First-principles data

GGA-PBEsol run on TlCoCrO6 (space group P312, No. 149) finished: atomic volume = 11 Å³/atom
PET-OMat-S (machine-learned potential) run on Ta3Rh5 (space group Cmmm, No. 65), +2.4% biaxial strain in the (010) plane finished: atomic volume = 16 Å³/atom